Within MACE-MPA-0 (machine-learned potential), Co$_{3}$NiAg$_{2}$Sb$_{8}$ (Cm, No. 8) is found to have a G$_{VRH}$ of 28.30 GPa, a polycrystalline Young's modulus (Hill) of 75.95 GPa, a highest phonon frequency at q = 0 for the cell used in the calculation of 179.6 1/cm, a ν$_{H}$ of 0.342, an aggregate compressional wave velocity V$_{P}$ of 3.810 km s⁻¹ and a transverse wave speed c$_{T}$ in a polycrystalline solid of 1.869 km s⁻¹.

YMnGe (P4/nmm, No. 129) was studied in MACE-MPA-0 (machine-learned potential), where its G$_{VRH}$ equals 41.23 GPa, its polycrystalline Young's modulus (Hill) equals 103.3 GPa, its C11 equals 117.5 GPa, its C12 equals 56.56 GPa, its C13 equals 48.08 GPa and its C33 equals 93.47 GPa.

Within DFT-r2SCAN, MoCo$_{4}$ (C2/m, No. 12) (remark: doubtful: the result may have an error that comes from the set-up or the analysis) is found to have a G$_{VRH}$ of 78.48 GPa and a polycrystalline Young's modulus (Hill) of 203.7 GPa.

MgAuO$_{2}$ (Cmmm, No. 65) was studied in SevenNet-0 (machine-learned potential), where its G$_{VRH}$ equals 41.77 GPa, its polycrystalline Young's modulus (Hill) equals 112.8 GPa, its ν$_{H}$ equals 0.350, its aggregate compressional wave velocity V$_{P}$ equals 4.648 km s⁻¹, its transverse wave speed c$_{T}$ in a polycrystalline solid equals 2.232 km s⁻¹ and its Debye temperature Θ$_{D}$ from the average sound velocity equals 321.6 K.

ScRhPtIn (I-4m2) was studied in MACE-MPA-0 (machine-learned potential), where its G$_{VRH}$ equals 59.86 GPa, its polycrystalline Young's modulus (Hill) equals 159.1 GPa, its C11 equals 217.4 GPa, its C12 equals 87.64 GPa, its C13 equals 144.6 GPa and its C33 equals 227.9 GPa.

Mg6Se2STe3 (P31m) was studied in DFT-r2SCAN, where its G$_{VRH}$ equals 15.77 GPa, its polycrystalline Young's modulus (Hill) equals 42.25 GPa, its energy of mixing ΔE$_{mix}$ (reference states: Mg$_{2}$SeTe and Mg$_{2}$STe, both in space group P3m1) equals -1.155 meV per atom, its ν$_{H}$ equals 0.339, its aggregate compressional wave velocity V$_{P}$ equals 4.354 km s⁻¹ and its transverse wave speed c$_{T}$ in a polycrystalline solid equals 2.148 km s⁻¹.

FeCoPdNi (P4mm) was studied in PET-OMat-S (machine-learned potential), where its G$_{VRH}$ equals 79.27 GPa, its polycrystalline Young's modulus (Hill) equals 205.3 GPa, its C11 equals 315.7 GPa, its C12 equals 57.99 GPa, its C13 equals 129.3 GPa and its C33 equals 239.3 GPa.

Within DFT-r2SCAN, Sc$_{2}$FeCo$_{3}$ (P6$_{3}$/mmc, No. 194) (remark: doubtful) is found to have a G$_{VRH}$ of 36.02 GPa, a polycrystalline Young's modulus (Hill) of 99.20 GPa, a C11 of 184.2 GPa, a C12 of 137.0 GPa, a C13 of 82.64 GPa and a C33 of 237.5 GPa.

Within SevenNet-l3i5 (machine-learned potential), InGa$_{4}$Sb$_{5}$ (Imm2, No. 44) is found to have a G$_{VRH}$ of 16.33 GPa, a polycrystalline Young's modulus (Hill) of 40.70 GPa, a ν$_{H}$ of 0.246, an empirical-model Hv of 2.466 GPa, an aggregate compressional wave velocity V$_{P}$ of 3.002 km s⁻¹ and a transverse wave speed c$_{T}$ in a polycrystalline solid of 1.742 km s⁻¹.

Sr$_{2}$CaO$_{3}$ (Fddd, No. 70) was studied in MACE-MPA-0 (machine-learned potential), where its G$_{VRH}$ equals 59.64 GPa, its polycrystalline Young's modulus (Hill) equals 146.2 GPa and its ν$_{H}$ equals 0.225.

Within PET-OMat-S (machine-learned potential), ZrTa$_{4}$Nb$_{3}$N$_{8}$ (P3m1, No. 156) is found to have a G$_{VRH}$ of 165.6 GPa, a polycrystalline Young's modulus (Hill) of 424.7 GPa, a C11 of 546.7 GPa, a C12 of 224.2 GPa, a C13 of 203.8 GPa and a C33 of 569.1 GPa.

Hf$_{2}$Ni$_{2}$AlSb (I-42d, No. 122) was studied in DFT-PBEsol, where its G$_{VRH}$ equals 84.50 GPa, its polycrystalline Young's modulus (Hill) equals 211.2 GPa, its C11 equals 264.9 GPa, its C12 equals 80.72 GPa, its C13 equals 78.84 GPa and its C33 equals 259.4 GPa.

Within MACE-MPA-0 (machine-learned potential), Ru$_{2}$PtGa$_{3}$ (Cmmm, No. 65) is found to have a G$_{VRH}$ of 75.91 GPa, a polycrystalline Young's modulus (Hill) of 202.9 GPa, a ν$_{H}$ of 0.337, an aggregate compressional wave velocity V$_{P}$ of 5.102 km s⁻¹, a transverse wave speed c$_{T}$ in a polycrystalline solid of 2.533 km s⁻¹ and a Debye temperature Θ$_{D}$ from the average sound velocity of 349.6 K.

Within DFT-PBEsol, Cs$_{2}$Ga$_{2}$As$_{2}$O (C2/m, No. 12) is found to have a G$_{VRH}$ of 20.19 GPa, a polycrystalline Young's modulus (Hill) of 49.56 GPa, a ν$_{H}$ of 0.227, an aggregate compressional wave velocity V$_{P}$ of 3.309 km s⁻¹, a transverse wave speed c$_{T}$ in a polycrystalline solid of 1.966 km s⁻¹ and a Debye temperature Θ$_{D}$ from the average sound velocity of 219.0 K.

BaSrMg$_{2}$In$_{6}$ (C222, No. 21) was studied in PET-OMat-S (machine-learned potential), where its G$_{VRH}$ equals 19.51 GPa, its polycrystalline Young's modulus (Hill) equals 49.17 GPa, its highest phonon frequency at q = 0 for the cell used in the calculation equals 195.2 1/cm, its energy of mixing ΔE$_{mix}$ (reference states: SrMgIn$_{3}$ and BaMgIn$_{3}$, both in space group I-4m2) equals 2.810 meV per atom, its ν$_{H}$ equals 0.260 and its aggregate compressional wave velocity V$_{P}$ equals 3.340 km s⁻¹.

Within PET-OMAD-S (machine-learned potential), MgLaPdAg (R3m, No. 160) is found to have a G$_{VRH}$ of 20.75 GPa, a polycrystalline Young's modulus (Hill) of 55.64 GPa, a C11 of 91.94 GPa, a C12 of 54.12 GPa, a C13 of 38.49 GPa and a C33 of 82.06 GPa.